Computed values

## quadruple perovskite GdMn4Cu3O12, neutral copper antisite on the manganese site, supercell of 40 atoms
PBEsol results
average outward displacement of the defect's nearest neighbors: 0.083 Å
maximum displacement of a host atom from its unrelaxed position: 0.084 Å

## VW2MoSi8 [P4/mmm], neutral tungsten antisite on the vanadium site, supercell of 48 atoms
r2SCAN results
average outward displacement of the defect's nearest neighbors: 0.033 Å
maximum displacement of a host atom from its unrelaxed position: 0.037 Å

## Sr2Cu6As5 [I4/mmm], neutral Cu vacancy (4-fold site), 26-atom cell
r2SCAN results
average outward displacement of the defect's nearest neighbors: -0.051 Å
maximum displacement of a host atom from its unrelaxed position: 0.078 Å

## NiTeO4 [P-1], neutral tellurium antisite on the nickel site, supercell of 36 atoms
r2SCAN results
average outward displacement of the defect's nearest neighbors: 0.071 Å
maximum displacement of a host atom from its unrelaxed position: 0.176 Å

## Na2AgPbCl6 [R3], neutral chlorine vacancy (site 1 of 2), supercell of 30 atoms
r2SCAN results
average outward displacement of the defect's nearest neighbors: 0.206 Å
maximum displacement of a host atom from its unrelaxed position: 0.371 Å

## UIrSi3 [I4mm], neutral uranium vacancy, supercell of 25 atoms
PBEsol results
average outward displacement of the defect's nearest neighbors: -0.019 Å
maximum displacement of a host atom from its unrelaxed position: 0.083 Å

## Ge6S3SeTe2 [P1], neutral Ge-on-S antisite (5-fold site), 24-atom cell
PBEsol results
average outward displacement of the defect's nearest neighbors: -0.053 Å
maximum displacement of a host atom from its unrelaxed position: 0.584 Å

## Cd3Zn3Se5Te [Cm], neutral selenium vacancy (site 5 of 5), supercell of 36 atoms
r2SCAN results
average outward displacement of the defect's nearest neighbors: -0.363 Å
maximum displacement of a host atom from its unrelaxed position: 0.669 Å

## Co8Ge [I4/mmm], neutral cobalt vacancy (next to 10 Co and 2 Ge), supercell of 27 atoms
r2SCAN results
average outward displacement of the defect's nearest neighbors: -0.011 Å
maximum displacement of a host atom from its unrelaxed position: 0.096 Å

## PtPdCu6 [P4/mmm], neutral Pd vacancy, 32-atom cell
r2SCAN results
average outward displacement of the defect's nearest neighbors: -0.051 Å
maximum displacement of a host atom from its unrelaxed position: 0.053 Å

## CsLiTlBi [R3m], neutral Li vacancy, 32-atom cell
r2SCAN results
average outward displacement of the defect's nearest neighbors: -0.080 Å
maximum displacement of a host atom from its unrelaxed position: 0.165 Å

## Y2RhPt5 [Pbam], neutral rhodium vacancy, supercell of 32 atoms
r2SCAN results
average outward displacement of the defect's nearest neighbors: -0.015 Å
maximum displacement of a host atom from its unrelaxed position: 0.145 Å